Simulation summary

* hexagonal AgO4RbSe (space group #173): r2SCAN shifted to the HSE06 gap long-wavelength refractive index 1.67, high-frequency dielectric constant 2.80, refractive index n (λ = 589 nm) 1.70, Δn(λ → ∞) 0.006, birefringence at 589 nm 0.007, Abbe number 39
* monoclinic C3N6Pr2 (space group #12): r2SCAN shifted to the HSE06 gap long-wavelength refractive index 2.06, high-frequency dielectric constant 4.24, refractive index n (λ = 589 nm) 2.13, Δn(λ → ∞) 0.722, birefringence at 589 nm 0.812, Abbe number 21
* trigonal C2H5N5 (space group #144): r2SCAN+rVV10 shifted to the HSE06 gap long-wavelength refractive index 1.69, high-frequency dielectric constant 2.85, refractive index n (λ = 589 nm) 1.71, Δn(λ → ∞) 0.117, birefringence at 589 nm 0.123, Abbe number 49
* CaAl4Si2O10(OH)2 (space group Cc): r2SCAN shifted to the HSE06 gap long-wavelength refractive index 1.62, high-frequency dielectric constant 2.63, refractive index n (λ = 589 nm) 1.63, Δn(λ → ∞) 0.009, birefringence at 589 nm 0.009, Abbe number 79 [experiment: refractive index = 1.643 (margarite, at 589 nm), size of the birefringence = 0.01 (margarite, at 589 nm)]
* tetragonal Cl2F4IrK (space group #132): r2SCAN shifted to the HSE06 gap long-wavelength refractive index 1.84, high-frequency dielectric constant 3.38, refractive index n (λ = 589 nm) 2.11, Δn(λ → ∞) 0.269, birefringence at 589 nm 0.588, direct absorption edge (α = 1 μm⁻¹) 2.29 eV
* monoclinic CeMgS3 (space group #11): r2SCAN shifted to the HSE06 gap long-wavelength refractive index 3.25, high-frequency dielectric constant 10.6, refractive index n (λ = 589 nm) 3.17, Δn(λ → ∞) 0.472, birefringence at 589 nm 0.481, direct absorption edge (α = 1 μm⁻¹) 0.94 eV
* I-Cu2S4W (space group #121): r2SCAN+rVV10 shifted to the HSE06 gap long-wavelength refractive index 2.64, high-frequency dielectric constant 6.98, refractive index n (λ = 589 nm) 2.92, Δn(λ → ∞) 0.271, birefringence at 589 nm 0.352, direct absorption edge (α = 1 μm⁻¹) 2.70 eV
* BaPbZn2F8 (space group I-4): r2SCAN shifted to the HSE06 gap long-wavelength refractive index 1.58, high-frequency dielectric constant 2.49, refractive index n (λ = 589 nm) 1.59, Δn(λ → ∞) 0.000, birefringence at 589 nm 0.001, Abbe number 54
* monoclinic CaF4Pd (space group #14): r2SCAN shifted to the HSE06 gap long-wavelength refractive index 1.63, high-frequency dielectric constant 2.67, refractive index n (λ = 589 nm) 1.66, Δn(λ → ∞) 0.062, birefringence at 589 nm 0.082, Abbe number 25
* SnMoF5 (space group C2/c): r2SCAN+U shifted to the HSE06 gap long-wavelength refractive index 1.76, high-frequency dielectric constant 3.08, refractive index n (λ = 589 nm) 1.80, Δn(λ → ∞) 0.061, birefringence at 589 nm 0.072, Abbe number 25
* monoclinic K3Se4U (space group #13): r2SCAN+rVV10 shifted to the HSE06 gap long-wavelength refractive index 2.24, high-frequency dielectric constant 5.01, refractive index n (λ = 589 nm) 2.51, Δn(λ → ∞) 0.159, birefringence at 589 nm 0.293, direct absorption edge (α = 1 μm⁻¹) 2.36 eV
* orthorhombic Ca3GaN3 (space group #63): r2SCAN shifted to the HSE06 gap long-wavelength refractive index 2.47, high-frequency dielectric constant 6.08, refractive index n (λ = 589 nm) 2.84, Δn(λ → ∞) 0.484, birefringence at 589 nm 0.863, direct absorption edge (α = 1 μm⁻¹) 1.41 eV
* orthorhombic H2PoTh (space group #59): r2SCAN shifted to the HSE06 gap long-wavelength refractive index 3.65, high-frequency dielectric constant 13.3, refractive index n (λ = 589 nm) 4.86, Δn(λ → ∞) 0.426, birefringence at 589 nm 1.345, direct absorption edge (α = 1 μm⁻¹) 1.42 eV
* trigonal Ra3Fe2CmO9 (space group #164): r2SCAN+U shifted to the HSE06 gap long-wavelength refractive index 2.95, high-frequency dielectric constant 8.70, refractive index n (λ = 589 nm) 3.51, Δn(λ → ∞) 0.011, birefringence at 589 nm 0.667, direct absorption edge (α = 1 μm⁻¹) 1.30 eV
* trigonal As2GeRb2Se6 (space group #147): r2SCAN+rVV10 shifted to the HSE06 gap long-wavelength refractive index 2.97, high-frequency dielectric constant 8.82, refractive index n (λ = 589 nm) 2.60, Δn(λ → ∞) 0.791, birefringence at 589 nm 0.037, direct absorption edge (α = 1 μm⁻¹) 1.18 eV
* triclinic CoLi2O8W2 (space group #2): r2SCAN+U shifted to the HSE06 gap long-wavelength refractive index 2.15, high-frequency dielectric constant 4.63, refractive index n (λ = 589 nm) 2.22, Δn(λ → ∞) 0.129, birefringence at 589 nm 0.148, Abbe number 24
* orthorhombic Ag3S2Se2V (space group #35): r2SCAN+rVV10 shifted to the HSE06 gap long-wavelength refractive index 2.53, high-frequency dielectric constant 6.38, refractive index n (λ = 589 nm) 3.17, Δn(λ → ∞) 0.013, birefringence at 589 nm 0.020, direct absorption edge (α = 1 μm⁻¹) 2.05 eV
* Li3Pb2US6 (space group C2/m): r2SCAN shifted to the HSE06 gap long-wavelength refractive index 2.60, high-frequency dielectric constant 6.75, refractive index n (λ = 589 nm) 2.84, Δn(λ → ∞) 0.198, birefringence at 589 nm 0.266, direct absorption edge (α = 1 μm⁻¹) 2.44 eV
* monoclinic BaGaO5Sb (space group #15): r2SCAN shifted to the HSE06 gap long-wavelength refractive index 1.86, high-frequency dielectric constant 3.46, refractive index n (λ = 589 nm) 1.89, Δn(λ → ∞) 0.046, birefringence at 589 nm 0.048, Abbe number 36
* Ag2TeS (space group P1): r2SCAN+rVV10 shifted to the HSE06 gap long-wavelength refractive index 3.31, high-frequency dielectric constant 10.9, refractive index n (λ = 589 nm) 3.73, Δn(λ → ∞) 0.582, birefringence at 589 nm 0.595, direct absorption edge (α = 1 μm⁻¹) 1.23 eV
* Rb3Ba2UTe6 (space group C2/m): r2SCAN+rVV10 shifted to the HSE06 gap long-wavelength refractive index 2.43, high-frequency dielectric constant 5.89, refractive index n (λ = 589 nm) 2.53, Δn(λ → ∞) 0.109, birefringence at 589 nm 0.278, direct absorption edge (α = 1 μm⁻¹) 1.47 eV
* cubic H6Li2Pt (space group #225): r2SCAN shifted to the HSE06 gap long-wavelength refractive index 2.02, high-frequency dielectric constant 4.06, refractive index n (λ = 589 nm) 2.07, Abbe number 28, direct absorption edge (α = 1 μm⁻¹) 5.64 eV, theoretical energy difference ΔE (absorption onset minus band gap) 1.73 eV
* cubic Ba2BiO6Ru (space group #225): r2SCAN shifted to the HSE06 gap long-wavelength refractive index 2.65, high-frequency dielectric constant 7.03, refractive index n (λ = 589 nm) 2.96, direct absorption edge (α = 1 μm⁻¹) 1.66 eV, theoretical energy difference ΔE (absorption onset minus band gap) 0.16 eV, direct absorption edge (α = 10 μm⁻¹) 2.58 eV
* orthorhombic Cl7Np2Rb (space group #65): r2SCAN+rVV10 shifted to the HSE06 gap long-wavelength refractive index 1.72, high-frequency dielectric constant 2.97, refractive index n (λ = 589 nm) 1.75, Δn(λ → ∞) 0.022, birefringence at 589 nm 0.026, Abbe number 29
* orthorhombic O9P2V2Zn (space group #62): r2SCAN+U shifted to the HSE06 gap long-wavelength refractive index 1.85, high-frequency dielectric constant 3.43, refractive index n (λ = 589 nm) 1.92, Δn(λ → ∞) 0.092, birefringence at 589 nm 0.131, direct absorption edge (α = 1 μm⁻¹) 2.66 eV
* triclinic CrH16C8O2Br2 (space group #2): r2SCAN+rVV10 shifted to the HSE06 gap long-wavelength refractive index 1.67, high-frequency dielectric constant 2.80, refractive index n (λ = 589 nm) 1.69, Δn(λ → ∞) 0.060, birefringence at 589 nm 0.068, Abbe number 48
* orthorhombic CdCs2H4 (space group #62): r2SCAN shifted to the HSE06 gap long-wavelength refractive index 1.76, high-frequency dielectric constant 3.09, refractive index n (λ = 589 nm) 1.81, Δn(λ → ∞) 0.004, birefringence at 589 nm 0.004, Abbe number 22
* monoclinic K3S3Sc (space group #12): r2SCAN+rVV10 shifted to the HSE06 gap long-wavelength refractive index 1.86, high-frequency dielectric constant 3.46, refractive index n (λ = 589 nm) 1.93, Δn(λ → ∞) 0.077, birefringence at 589 nm 0.089, Abbe number 18
* Ag2PdCl4 (space group Cmce): r2SCAN shifted to the HSE06 gap long-wavelength refractive index 2.12, high-frequency dielectric constant 4.48, refractive index n (λ = 589 nm) 2.27, Δn(λ → ∞) 0.021, birefringence at 589 nm 0.055, direct absorption edge (α = 1 μm⁻¹) 2.56 eV
* orthorhombic B2BaO13S3 (space group #62): r2SCAN shifted to the HSE06 gap long-wavelength refractive index 1.60, high-frequency dielectric constant 2.55, refractive index n (λ = 589 nm) 1.61, Δn(λ → ∞) 0.006, birefringence at 589 nm 0.006, Abbe number 88
* tetragonal F12SrV2 (space group #115): r2SCAN+rVV10 shifted to the HSE06 gap long-wavelength refractive index 1.65, high-frequency dielectric constant 2.71, refractive index n (λ = 589 nm) 1.68, Δn(λ → ∞) 0.030, birefringence at 589 nm 0.036, Abbe number 26
* Sr3MoN4 (space group C2/c): r2SCAN shifted to the HSE06 gap long-wavelength refractive index 2.27, high-frequency dielectric constant 5.15, refractive index n (λ = 589 nm) 2.39, Δn(λ → ∞) 0.039, birefringence at 589 nm 0.046, Abbe number 13